We ran r2SCAN+rVV10 on a random alloy of Ge0.625Fe0.375Se2 (I-42d) and found that its volume is 25.2 Å³ per atom. We ran r2SCAN meta-GGA on a disordered solid solution of Ti0.05Hf0.95O2 (#14) and found that its volume is 11.4 Å³ per atom. We ran r2SCAN+U+rVV10 on SnVI4 (#12) and found that its volume is 37.0 Å³ per atom. When a disordered solid solution of Zn0.367Pb0.633Te (#225) is calculated with r2SCAN+rVV10 (remark: The cell didn't keep the structure that is given, since its atoms moved up to 1.5 Å from their sites, so its values are those of a distorted form), the volume is 32.6 Å³ per atom.